According to r²SCAN, lambda-praseodymium borate has a mean linear thermal expansion at 300 K in the full quasi-harmonic approximation by r2SCAN of 12.4 10⁻⁶/K, a share of the positive part of the expansion at 300 K that modes with a negative Grüneisen parameter cancel, by r2SCAN of 0.00 %, a lowest thermal expansion in any direction at 300 K by r2SCAN of 7.5 10⁻⁶/K and a highest thermal expansion in any direction at 300 K by r2SCAN of 18.7 10⁻⁶/K. At the r²SCAN level, NbTiC2 (space group P4/mmm, tetragonal) shows a logarithmic mean energy of the phonons that couple in r2SCAN of 36.4 meV, a London penetration depth without defects in r2SCAN of 41 nm, a coherence length without defects in r2SCAN of 128 nm, a spread of the superconducting gap over the Fermi surface in r2SCAN of 69 %, a product of λ and the phonons' mean square energy in r2SCAN of 1288 meV² and a depairing current density without defects of 48 MA/cm².